{"formula": "Bi2SeTe2", "case": "sheet", "xc": "HSE06@PBE", "remark": "doubtful", "E_vac − E_VBM [eV]": 6.19}
{"formula": "CdNi2Br6", "case": "2D form, uniaxial ΔL/L0 = +2% along the in-plane direction orthogonal to a shortest lattice vector", "xc": "DFT-PBEsol", "E_vac − E_VBM [eV]": 6.03}
{"formula": "GaSe", "case": "2D form", "xc": "HSE06@PBE", "E_vac − E_VBM [eV]": 6.30}
{"formula": "Ge2PBr", "case": "sheet, -2.4% biaxial strain in its plane", "xc": "hybrid DFT (HSE06)", "E_vac − E_VBM [eV]": 5.68}
{"formula": "ordered Cd0.5Zn0.5Cl2", "case": "2D form", "xc": "DFT-PBEsol", "E_vac − E_VBM [eV]": 7.75}
{"formula": "CrPSe4", "case": "2D form, +6% equibiaxial in-plane strain", "xc": "MS2", "E_vac − E_VBM [eV]": 5.91}
{"formula": "BN", "case": "sheet, +2% biaxial strain in its plane", "xc": "DFT (r2SCAN)", "E_vac − E_VBM [eV]": 6.11}
{"formula": "WCrO6", "case": "2D form", "xc": "SCAN", "remark": "doubtful", "E_vac − E_VBM [eV]": 9.40}
{"formula": "MoO3", "case": "sheet, -1.5% biaxial strain in its plane", "xc": "hybrid DFT (HSE06)", "E_vac − E_VBM [eV]": 9.45}
{"formula": "CaH2O2", "case": "2D form, -1.5% equibiaxial in-plane strain", "xc": "DFT-PBEsol", "E_vac − E_VBM [eV]": 4.65}
{"formula": "NiO8I2", "case": "sheet", "xc": "HSEsol", "E_vac − E_VBM [eV]": 9.75}
{"formula": "Ga3Se2S", "case": "2D form", "xc": "HSE06@PBE", "E_vac − E_VBM [eV]": 6.41}
{"formula": "As2S3", "case": "sheet, +2% uniaxial strain in its plane, at right angles to a shortest lattice vector, other dimensions held", "xc": "PBE+D3(BJ)", "E_vac − E_VBM [eV]": 5.63}
{"formula": "Bi2InSb3Se9", "case": "2D form", "xc": "HSE06@PBE", "remark": "doubtful", "E_vac − E_VBM [eV]": 5.58}
{"formula": "Zr3S2Se4", "case": "2D form", "xc": "hybrid DFT (HSE06)", "remark": "doubtful", "E_vac − E_VBM [eV]": 6.25}
{"formula": "WTe2", "case": "sheet", "xc": "DFT-PBEsol", "E_vac − E_VBM [eV]": 4.75}